Calculated properties

## Cr3C2 (space group Cmcm), Si_C (6-fold site), 1 in 12
HSE06 hybrid DFT results
ΔE_sub: 3.80 eV